HSE06 on r2SCAN geometries run on InGaZnO4 (amorphous, low density, 5.24 g/cm³), O atom (bonded to 1 In and 2 Ga; 3.43 Å from the defect) at interstitial H (charge -1; as H on metal; nearest metals In at 1.7 Å, Ga at 2.7 Å, Zn at 3.0 Å, Zn at 3.3 Å and Ga at 3.5 Å) (remark: such values missed their lab check; a learned potential made the glass; usually not the lowest form at this charge) finished: ¹⁷O NMR quadrupolar coupling parameter C_Q = 6.07 MHz
HSE06 on r2SCAN geometries run on amorphous phase of In-Ga-Zn-O with 1:1:4 cation stoichiometry, O atom (bonded to 1 Ga and 2 Zn; 2.79 Å from the defect) at interstitial H (charge -1; as H on metal; nearest metals In at 1.8 Å, Ga at 2.4 Å, Zn at 2.6 Å, Zn at 2.7 Å and Ga at 3.3 Å) (remark: such values missed their lab check; a learned potential made the glass; usually not the lowest form at this charge) finished: ¹⁷O NMR quadrupolar coupling parameter C_Q = 4.85 MHz
HSE06 on r2SCAN geometries run on amorphous GaZnO_x (Ga/Zn = 1/5), O atom (bonded to 1 Ga and 2 Zn; 3.79 Å from the defect) at an O vacancy holding two H (charge 0; as two H on metals; the missing O was bonded to 4 Zn; nearest metals Zn at 1.7 Å, Zn at 1.8 Å, Zn at 2.8 Å, Zn at 2.9 Å and Zn at 3.7 Å) (remark: such values missed their lab check; a learned potential made the glass) finished: ¹⁷O NMR quadrupolar coupling parameter C_Q = 5.77 MHz
r²SCAN run on amorphous phase of In-Ga-Zn-O with 2:3:1 cation stoichiometry, O atom (bonded to 3 Ga; 3.73 Å from the defect) at an O vacancy holding one H (charge +1; as H on metal; the missing O was bonded to 1 In and 2 Ga; nearest metals Ga at 2.0 Å, In at 2.0 Å, Ga at 2.4 Å, Ga at 3.5 Å and Zn at 3.5 Å) (remark: such values missed their lab check; a learned potential made the glass) finished: ¹⁷O NMR quadrupolar coupling parameter C_Q = 4.84 MHz, η (EFG) = 0.33
r²SCAN run on amorphous phase of In-Ga-Zn-O with 4:1:1 cation stoichiometry, O atom (bonded to 3 In; 3.13 Å from the defect) at an O vacancy holding two H (charge 0; as two H on metals; the missing O was bonded to 3 In and 1 Ga; nearest metals In at 2.2 Å, In at 2.2 Å, In at 2.2 Å, Ga at 2.3 Å and In at 3.1 Å) (remark: such values missed their lab check; a learned potential made the glass) finished: ¹⁷O NMR quadrupolar coupling parameter C_Q = 5.56 MHz, η (EFG) = 0.54
r²SCAN run on amorphous phase of In-Ga-Zn-O with 1:3:6 cation stoichiometry, O atom (bonded to 1 In, 1 Ga and 1 Zn; 3.07 Å from the defect) at an O vacancy holding one H (charge -1; as H on metal; the missing O was bonded to 1 In, 1 Ga and 2 Zn; nearest metals Ga at 1.9 Å, Zn at 2.0 Å, Zn at 2.3 Å, In at 2.9 Å and Zn at 3.5 Å) (remark: such values missed their lab check; a learned potential made the glass; it may ionize in a larger cell; metals trap two of the electrons, and in HSE06 such forms are almost never as stable as charge +1) finished: ¹⁷O NMR quadrupolar coupling parameter C_Q = 4.59 MHz, η (EFG) = 0.61
HSE06 on r2SCAN geometries run on amorphous phase of In-Ga-Zn-O with 5:1:6 cation stoichiometry, O atom (neighbours In at 2.02 Å (which has 5 O), In at 2.19 Å (6 O), In at 2.20 Å (7 O); 2.93 Å from the defect) at an O vacancy (charge +2; the missing O was bonded to 1 In and 3 Zn; nearest metals Zn at 1.8 Å, Zn at 2.4 Å, Zn at 2.5 Å, Zn at 2.9 Å and In at 3.2 Å) (remark: such values missed their lab check; a learned potential made the glass) finished: ¹⁷O NMR quadrupolar coupling parameter C_Q = 5.99 MHz, η (EFG) = 0.57
HSE06 on r2SCAN geometries run on amorphous phase of In-Ga-Zn-O with 1:3:2 cation stoichiometry, O atom (bonded to 2 Ga and 1 Zn; 3.16 Å from the defect) at an O vacancy (charge 0; the missing O was bonded to 2 In and 1 Ga; nearest metals In at 1.6 Å, Ga at 1.9 Å, In at 2.0 Å, Ga at 3.2 Å and Ga at 3.2 Å) (remark: such values missed their lab check; a learned potential made the glass) finished: ¹⁷O NMR quadrupolar coupling parameter C_Q = 5.94 MHz